DFT results

1. InAl3B4As8 in Cm, neutral As vacancy (site 1 of 8), 48-atom cell: HSE12 DOS within ~0.4 eV of E_F 0.047 states/eV per atom
2. MnAu3 in P63/mmc, (0001) surface, 11.7 Å film: LDA (VWN) (remark: not the ground state; doubtful: it includes the strain energy of another functional's geometry) surface energy γ 1.31 J/m²